First-principles data

Task: estimate the HSE06@PBE result for an atomically thin sheet of SnZrF6 (tin zirconium fluoride) (-0.5% biaxial strain in its plane).
Answer: ionization potential 7.78 eV

Task: estimate the DFT-PBEsol result for an atomically thin sheet of Ga4Te2SeS (+1% uniaxial strain along a shortest lattice vector) (remark: doubtful).
Answer: ionization potential 5.60 eV

Task: estimate the DFT-PBE result for an atomically thin sheet of WS2 (tungsten sulfide).
Answer: ionization potential 5.71 eV

Task: estimate the DFT-HSE06 result for an atomically thin sheet of ScSbSeTe2 (+4% biaxial strain in its plane) (remark: doubtful).
Answer: ionization potential 5.93 eV

Q: What does DFT-HSE06 give for an atomically thin sheet of MoWS4 (molybdenum tungsten sulfide)?
A: The ionization potential is 6.21 eV.

Task: estimate the DFT-r2SCAN result for an atomically thin sheet of Sb2Se2Te (remark: doubtful).
Answer: ionization potential 5.13 eV

Q: What does DFT-PBE give for an atomically thin sheet of BiInSb4Te9 (+1.6% biaxial strain in its plane) (remark: doubtful)?
A: The ionization potential is 4.87 eV.

Task: estimate the DFT-PBE result for an atomically thin sheet of PtTe2 (platinum telluride).
Answer: ionization potential 4.81 eV

Task: estimate the TPSS result for a sheet of CdInAlSe4 (on the lattice of CdInAlS4) (remark: doubtful).
Answer: ionization potential 4.58 eV

Q: What does PBE+D4 give for an atomically thin sheet of ZnHgBr4 (zinc mercury bromide)?
A: The ionization potential is 6.78 eV.

Task: estimate the HSE06@PBE result for an atomically thin sheet of Mo2SeS3 (-1.6% uniaxial strain along a shortest lattice vector).
Answer: ionization potential 5.80 eV

Task: estimate the DFT-PBEsol result for a sheet of SnPtS2Se2 (remark: doubtful).
Answer: ionization potential 5.41 eV

Task: estimate the DFT-PBE result for an atomically thin sheet of Ga4SSe2Te3 (remark: doubtful).
Answer: ionization potential 4.33 eV

Task: estimate the rev-vdW-DF2 result for a sheet of CdPbO2 (-2% biaxial strain in its plane) (remark: doubtful).
Answer: ionization potential 4.17 eV

Q: What does PBE+D3(BJ) give for a sheet of Sn3GeSSe7 (+2% biaxial strain in its plane) (remark: doubtful)?
A: The ionization potential is 6.26 eV.

Q: What does DFT-PBEsol give for an atomically thin sheet of WMoTe4 (tungsten molybdenum telluride)?
A: The ionization potential is 4.84 eV.